Simulation summary

With PBEsol, with HSE06's band energies, we obtain for LiHoS$_2$ (R$\bar{3}$m, rhombohedral) (carriers: electrons) an n-type density-of-states effective mass from HSE06 bands of 1.10 m0. With PBEsol, with HSE06's band energies, we obtain for Na2PdH4 (I4/mmm) (carriers: electrons) an n-type density-of-states effective mass from HSE06 bands of 0.59 m0.